DFT results

| compound | symmetry | functional | formation energy [eV per atom] |
|---|---|---|---|
| Y<sub>3</sub>PdCu<sub>3</sub> | #44 | DFT-r2SCAN | -0.39 |
| AgScCl<sub>4</sub> | #12 | r²SCAN+rVV10 | -1.86 |
| BaCaCdCl<sub>6</sub> | #163 | r²SCAN+rVV10 | -2.37 |
| ZnCrSnS<sub>4</sub> | #74 | DFT-r2SCAN | -0.75 |
| Ba<sub>7</sub>Au<sub>4</sub>P | #8 | DFT-r2SCAN | -0.76 |
| ordered Cs<sub>0.375</sub>Rb<sub>0.125</sub>K<sub>0.5</sub>Cl | #166 | r²SCAN+rVV10 | -2.28 |
| Hf2TiNbO | P4/mmm | DFT-r2SCAN | -1.11 |
| NaOsBr6 | C2/c | r²SCAN+rVV10 | -0.60 |